{"formula": "orthorhombic BaTm2CoO5", "sg": "Pnma", "xc": "HSE06 hybrid DFT", "remark": "4f levels left out", "calculated least direct gap [eV]": 3.90}
{"formula": "rhombohedral NaRa3RuO6", "sg": "R-3c", "xc": "HSE06 hybrid DFT", "calculated least direct gap [eV]": 2.89}
{"formula": "Hf4MnRu5", "sg": "P4/mmm", "xc": "r2SCAN meta-GGA", "log moment slope with log volume": 0.68, "hydrostatic bulk modulus [GPa]": 201}
{"formula": "CsUO3F", "sg": "P21/m", "xc": "r2SCAN meta-GGA", "mean electron effective mass [m_e]": 18.00}
{"formula": "trigonal GeSiSe3", "sg": "P-31m", "xc": "r2SCAN+rVV10", "width of hyperbolic range [eV]": 0.08, "mean interband ε2 from 800 to 2500 nm": 4.9}
{"formula": "PdCu2Ag", "sg": "P4/mmm", "xc": "r2SCAN meta-GGA", "formation energy [eV/atom]": -0.03}
{"formula": "VPd6Cu5", "sg": "Cmmm", "xc": "r2SCAN meta-GGA", "largest spin moment within a sphere [μB]": 1.38}
{"formula": "tetragonal ZrTiGe", "sg": "I4/mmm", "xc": "r2SCAN meta-GGA", "nearest neighbours (Ti–Ti) [Å]": 2.72, "nearest neighbours (Ti–Ge) [Å]": 2.73, "nearest neighbours (Zr–Ge) [Å]": 2.81}